{"formula": "Cr2Mn3Ga", "sg": "P4/mmm", "xc": "DFT (r2SCAN)", "interband ε2 averaged over 800–2500 nm": 30}
{"formula": "ZrMn3B2", "sg": "P6/mmm", "xc": "DFT (r2SCAN)", "interband ε2 averaged over 800–2500 nm": 32}
{"formula": "BaLa4Se5", "sg": "C2/m", "xc": "r2SCAN+rVV10", "interband ε2 averaged over 800–2500 nm": 7.8}
{"formula": "YTa3C4", "sg": "Cmmm", "xc": "DFT (r2SCAN)", "interband ε2 averaged over 800–2500 nm": 19}
{"formula": "Sc2Rh3Sn", "sg": "P-3m1", "xc": "DFT (r2SCAN)", "interband ε2 averaged over 800–2500 nm": 28}
{"formula": "Ni2PtZn", "sg": "P4/mmm", "xc": "DFT (r2SCAN)", "interband ε2 averaged over 800–2500 nm": 41}
{"formula": "Pd3PtAu2", "sg": "P4/mmm", "xc": "DFT (r2SCAN)", "interband ε2 averaged over 800–2500 nm": 46}
{"formula": "TaPt4Be3", "sg": "P4/mmm", "xc": "DFT (r2SCAN)", "interband ε2 averaged over 800–2500 nm": 28}
{"formula": "Yb3Pt2Ga9", "sg": "Immm", "xc": "DFT (r2SCAN)", "interband ε2 averaged over 800–2500 nm": 42}
{"formula": "Y3Ir2PdIn3", "sg": "P-62m", "xc": "DFT (r2SCAN)", "interband ε2 averaged over 800–2500 nm": 36}
{"formula": "La2ScSnO", "sg": "P4/mmm", "xc": "DFT (r2SCAN)", "interband ε2 averaged over 800–2500 nm": 35}
{"formula": "VZn", "sg": "Cmme", "xc": "DFT (r2SCAN)", "interband ε2 averaged over 800–2500 nm": 38}
{"formula": "LaCoIn2", "sg": "Cmcm", "xc": "DFT (r2SCAN)", "interband ε2 averaged over 800–2500 nm": 24}
{"formula": "TiPdPtGa", "sg": "I-4m2", "xc": "DFT (r2SCAN)", "interband ε2 averaged over 800–2500 nm": 42}
{"formula": "Mg5Au6Zn", "sg": "Immm", "xc": "DFT (r2SCAN)", "interband ε2 averaged over 800–2500 nm": 27}
{"formula": "Ta2Be3Al", "sg": "P63/mmc", "xc": "DFT (r2SCAN)", "interband ε2 averaged over 800–2500 nm": 38}
{"formula": "Ag5SbS6", "sg": "C2/m", "xc": "DFT (r2SCAN)", "interband ε2 averaged over 800–2500 nm": 23}
{"formula": "Nb3SiC", "sg": "Cmcm", "xc": "DFT (r2SCAN)", "interband ε2 averaged over 800–2500 nm": 42}
{"formula": "Ti3InGa2", "sg": "P4/mmm", "xc": "DFT (r2SCAN)", "interband ε2 averaged over 800–2500 nm": 26}
{"formula": "Y2Rh2Zn", "sg": "C2/c", "xc": "DFT (r2SCAN)", "interband ε2 averaged over 800–2500 nm": 35}
{"formula": "LaRu2Al10", "sg": "Cmcm", "xc": "DFT (r2SCAN)", "interband ε2 averaged over 800–2500 nm": 30}
{"formula": "Pd6CuSb", "sg": "C2/m", "xc": "DFT (r2SCAN)", "interband ε2 averaged over 800–2500 nm": 45}
{"formula": "Y2TaNbGe2", "sg": "P-4m2", "xc": "DFT (r2SCAN)", "interband ε2 averaged over 800–2500 nm": 17}
{"formula": "La2Pt3Sn", "sg": "P63/mmc", "xc": "DFT (r2SCAN)", "interband ε2 averaged over 800–2500 nm": 27}
{"formula": "MgTi4Ni5", "sg": "P4/mmm", "xc": "DFT (r2SCAN)", "interband ε2 averaged over 800–2500 nm": 27}
{"formula": "Zr2PdGa3", "sg": "Cm", "xc": "DFT (r2SCAN)", "interband ε2 averaged over 800–2500 nm": 33}
{"formula": "CuAg2Au", "sg": "P4/nmm", "xc": "DFT (r2SCAN)", "interband ε2 averaged over 800–2500 nm": 21}
{"formula": "V2FePt", "sg": "P4/mmm", "xc": "DFT (r2SCAN)", "interband ε2 averaged over 800–2500 nm": 53}
{"formula": "La2CoAl8", "sg": "P4/mmm", "xc": "DFT (r2SCAN)", "interband ε2 averaged over 800–2500 nm": 27}
{"formula": "Ta5Ru6Sb", "sg": "Immm", "xc": "DFT (r2SCAN)", "interband ε2 averaged over 800–2500 nm": 28}
{"formula": "Zr2InN", "sg": "Cmcm", "xc": "DFT (r2SCAN)", "interband ε2 averaged over 800–2500 nm": 34}
{"formula": "Ru5PdAl6", "sg": "Immm", "xc": "DFT (r2SCAN)", "interband ε2 averaged over 800–2500 nm": 18}